DFT results

Calculations on CeO2 in Fm-3m (fluorite-type structure, in tension along [100], other stresses relaxed) with r²SCAN (remark: run without spin, though a magnetic state lies lower at the highest stress; past the first instability in r2SCAN) yield a distance between the O-O neighbours that the load stretches most (at 37.5% tensile strain) of 3.740 Å, a distance between the O-O neighbours that the load stretches most (at 40% tensile strain) of 3.808 Å, a distance between the O-O neighbours that the load stretches most (at 42.5% tensile strain) of 3.876 Å, a distance between the O-O neighbours that the load stretches most (at 45% tensile strain) of 3.944 Å, a distance between the O-O neighbours that the load stretches most (at 47.5% tensile strain) of 4.012 Å and a distance between the O-O neighbours that the load stretches most (at 50% tensile strain) of 4.080 Å.